Simulation summary

Q: What does r2SCAN give for the (10-10) surface plane of hexagonal close-packed Pd (4.7 Å film)?
A: The workfunction is 5.23 eV.
Experimentally, Pd (Fm-3m) has a work function of 5.12 eV (given as minus the chemical potential of the bulk metal).